Calculated properties

At the RPBE-D3//r²SCAN+rVV10 level, NH₃ on a-Si₃N₄ with 4.3 NH₂ and 4.3 NH per nm² (non-dissociative adsorption, θ = 0.86 nm⁻²) (remark: not checked against measurements; one small patch, and a learned potential made the glass; the surface is metastable, as it has a lower form) shows an energy of adsorption, negative when adsorption is favorable of -0.53 eV. According to RPBE-D3//r²SCAN+rVV10, borazine adsorbed on hydroxylated α-Al2O3(0001), with 15.3 bridging OH per nm² (coverage 0.73 per nm², intact) (remark: not checked against measurements) has an energy of adsorption, negative when adsorption is favorable of -0.58 eV. According to rev-vdW-DF2, Al(C₂H₅)I₂ on the Al/Sc-terminated (111) surface of Al₃Sc (remark: this method missed its lab check; some starts fell apart, so it may be short-lived) has an E_ad (negative = bound) of -2.36 eV and a reaction energy to form it from solid aluminum and gaseous CH₄, HI and H₂ of -2.90 eV. According to rev-vdW-DF2, NH3 adsorbed on Ru(0001) precovered with 1.9 (EtCp) per nm² (1.59 nm² cell) (remark: this method missed its lab check on clean surfaces) has an E_ad (negative = bound) of -0.80 eV. According to ωB97M-V//r²SCAN+rVV10, SiH₂I₂ on the 2×1 reconstructed Ge(100) surface terminated by one Cl per dimer atom (non-dissociative adsorption, θ = 0.78 nm⁻²) (remark: not checked against measurements; at best metastable, as a reacted form is lower in r2SCAN+rVV10) has an energy of adsorption, negative when adsorption is favorable of -0.38 eV. According to RPBE-D3//r²SCAN+rVV10, AlCl3 adsorbed on bare bixbyite In2O3(111) (coverage 0.56 per nm², intact) (remark: not checked against measurements; counts from the monomer, though the vapour can be largely dimers) has an energy of adsorption, negative when adsorption is favorable of -2.74 eV. According to rev-vdW-DF2, Al(N(CH₃)₂)2(acac)/CoAl(110) (Al/Co-terminated) (acac: acetylacetonate) (remark: this method missed its lab check) has an E_ad (negative = bound) of -2.59 eV and an E_f [Al(s)/CH₄(g)/H₂O(g)/NH₃(g)/H₂(g) references] of 4.21 eV. According to ωB97M-V//r²SCAN+rVV10, WCl₅ adsorbed on silanol-terminated α-cristobalite SiO₂(101), 4.9 single (non-geminal) silanols per nm² (non-dissociative adsorption, θ = 0.61 nm⁻²) (remark: the same calculation in r2SCAN+rVV10 missed its lab check) has an energy of adsorption, negative when adsorption is favorable of -1.12 eV. At the HSE06-D3//r²SCAN+rVV10 level, TaF5 adsorbed on bare Si(100), with buckled dimers (p(2×2)) (coverage 0.85 per nm², intact) (remark: the same calculation in r2SCAN+rVV10 missed its lab check; partly dissociated, with a bond stretched by over 18%; counts from the monomer, though the vapour can be largely dimers) shows an energy of adsorption, negative when adsorption is favorable of -1.78 eV. At the rev-vdW-DF2//r²SCAN+rVV10 level, NH3 adsorbed on hydroxylated hexagonal La2O3(0001), with 10.0 OH per nm² (coverage 0.83 per nm², intact) (remark: not checked against measurements; one of several forms of this termination; the surface is metastable, as it has a lower form; a bond of the surface opens) shows an energy of adsorption, negative when adsorption is favorable of -0.59 eV. At the r²SCAN+rVV10 level, BuOH adsorbed on hydroxylated monoclinic HfO2(-111), with 2.3 terminal OH and 2.3 bridging OH per nm² (coverage 0.76 per nm², intact) (remark: not checked against measurements) shows an energy of adsorption, negative when adsorption is favorable of -1.62 eV. At the vdW-DF2 level, Hf(NEtMe)4 adsorbed on bare Co(0001) (non-dissociative adsorption, θ = 0.68 nm⁻²) (remark: the same calculation in r2SCAN+rVV10 missed its lab check) shows an energy of adsorption, negative when adsorption is favorable of -0.95 eV. At the RPA+rSE@PBEsol//r²SCAN+rVV10 level, H₂S on the bare In₀.₅Ga₀.₅As(110) surface (non-dissociative adsorption, θ = 0.69 nm⁻²) (remark: this method missed its lab check; the alloy is an ordered stand-in) shows an energy of adsorption, negative when adsorption is favorable of -0.72 eV. At the RPBE-D3//r²SCAN+rVV10 level, HCl adsorbed on the clean α-MoO₃(010) surface (non-dissociative adsorption, θ = 0.77 nm⁻²) (remark: not checked against measurements) shows an energy of adsorption, negative when adsorption is favorable of -0.15 eV. According to rev-vdW-DF2, WOCl₄ on Ir(111) with one fcc-hollow O per four surface Ir atoms in a (2×2) arrangement (non-dissociative adsorption, θ = 0.98 nm⁻²) (remark: not checked against measurements; partly dissociated, with a bond stretched by over 18%; at best metastable, as a reacted form is lower in r2SCAN+rVV10; a bond of the surface opens) has an energy of adsorption, negative when adsorption is favorable of -2.34 eV. At the rev-vdW-DF2 level, SiH4 adsorbed on Ni/Si-terminated NiSi(111) precovered with 0.6 iPr-dad per nm² (1.54 nm² cell, iPr-dad: 1,4-diisopropyl-1,4-diazabutadiene) (remark: this method missed its lab check on clean surfaces) shows an E_ad (negative = bound) of -0.29 eV. According to rev-vdW-DF2, AlH(CH3)2 adsorbed on Al-terminated RuAl(100) (remark: this method missed its lab check) has an E_ad (negative = bound) of -1.99 eV and a formation energy with Al(s), CH₄(g) and H₂(g) as reference states of -0.20 eV. At the rev-vdW-DF2 level, atomic bromine adsorbed on molybdenum (110) (remark: this method missed its lab check) shows an E_ad (negative = bound) of -4.06 eV and a formation energy relative to HBr(g) and H₂(g) of -2.37 eV. According to rev-vdW-DF2//r²SCAN+rVV10, HF adsorbed on fluorinated anatase TiO2(001), with 4.7 terminal F per nm² (non-dissociative adsorption, θ = 0.78 nm⁻²) (remark: not checked against measurements; the real surface's reconstruction is left out) has an energy of adsorption, negative when adsorption is favorable of -0.46 eV. At the RPBE//rev-vdW-DF2 level, CH₃I adsorbate on NbSi₂(10-12), Si-terminated (remark: the same calculation in rev-vdW-DF2 missed its lab check) shows an E_ad (negative = bound) of -0.07 eV and a formation energy w.r.t. CH₄(g) + HI(g) + H₂(g) of 0.66 eV. According to r²SCAN+rVV10, the CH₂F₂/CoSi₂(111) adsorption system, bare substrate with Si-Co-Si trilayer termination (non-dissociative adsorption, θ = 0.91 nm⁻²) (remark: not checked against measurements) has an energy of adsorption, negative when adsorption is favorable of -0.21 eV. At the optB88-vdW//rev-vdW-DF2 level, TiI₃ on the Si/Ti-terminated (0001) surface of Ti₅Si₃ (remark: the same calculation in rev-vdW-DF2 missed its lab check) shows an E_ad (negative = bound) of -4.84 eV and a formation energy with Ti(s), HI(g) and H₂(g) as reference states of -7.47 eV. At the vdW-DF2 level, Zr(MeCp)2Me(OMe) adsorbed on bare Cu(111) (coverage 0.67 per nm², intact) (remark: the same calculation in r2SCAN+rVV10 missed its lab check) shows an energy of adsorption, negative when adsorption is favorable of -0.73 eV. At the rev-vdW-DF2 level, Cu(acac)2 adsorbed on Al-terminated θ-CuAl2(001) precovered with 10.9 O per nm² (1.83 nm² cell, acac: acetylacetonate) (remark: this method missed its lab check on clean surfaces; the surface itself rearranges; the layer rearranges into a lower form than its reference; an adsorbed state may be short-lived; it may split as it lands) shows an E_ad (negative = bound) of -4.12 eV. At the RPBE//rev-vdW-DF2 level, Al(CH₃CH(CH₂)CH₃)2(acac)/NiAl(110) (Al/Ni-terminated) (acac: acetylacetonate) (remark: the same calculation in rev-vdW-DF2 missed its lab check) shows an E_ad (negative = bound) of 1.40 eV and a reaction energy to form it from solid aluminum and gaseous CH₄, H₂O and H₂ of 12.32 eV. At the RPBE//rev-vdW-DF2 level, SiH3N(CH3)2 adsorbed on Si-terminated C49-TiSi2(021) (axes a < c < b) (remark: the same calculation in rev-vdW-DF2 missed its lab check; the surface itself rearranges) shows an E_ad (negative = bound) of -0.02 eV and a formation energy (gas-phase reference states: CH₄, NH₃, SiH₄, H₂) of 2.11 eV. At the optB88-vdW//rev-vdW-DF2 level, CO2 adsorbed on Si-terminated tetragonal MoSi2(112) (remark: the same calculation in rev-vdW-DF2 missed its lab check) shows an E_ad (negative = bound) of -0.83 eV and a formation energy w.r.t. H₂O(g) + CH₄(g) + H₂(g) of 1.04 eV. According to r²SCAN+rVV10, Sn(NMe2)4 adsorbed on bare AlN(10-10) (coverage 0.59 per nm², intact) (remark: not checked against measurements; at best metastable, as a reacted form is lower in r2SCAN+rVV10) has an energy of adsorption, negative when adsorption is favorable of -5.32 eV. According to r²SCAN+rVV10, W(NtBu)2(NMe2)2 adsorbed on hydroxylated bixbyite Y2O3(111), with 3.1 bridging OH per nm² (non-dissociative adsorption, θ = 0.52 nm⁻²) (remark: not checked against measurements; a bond of the surface opens) has an energy of adsorption, negative when adsorption is favorable of -2.13 eV. At the ωB97M-V//r²SCAN+rVV10 level, HCl on the bare InAs(110) surface (non-dissociative adsorption, θ = 0.64 nm⁻²) (remark: the same calculation in r2SCAN+rVV10 missed its lab check) shows an energy of adsorption, negative when adsorption is favorable of -0.43 eV. According to rev-vdW-DF2, NH₃ on the bare ZrN(100) surface (non-dissociative adsorption, θ = 0.73 nm⁻²) (remark: the same calculation in r2SCAN+rVV10 missed its lab check; the program warned about an electronic state) has an energy of adsorption, negative when adsorption is favorable of -0.95 eV. At the r²SCAN+rVV10//rev-vdW-DF2 level, cyclo[CH(CH3)CH2CH2CH2CH2] adsorbed on Sc/Si-terminated ScSi(010) (axes c < a < b) (remark: the same calculation in rev-vdW-DF2 missed its lab check) shows an E_ad (negative = bound) of -0.72 eV and a formation energy relative to CH₄(g) and H₂(g) of 3.83 eV.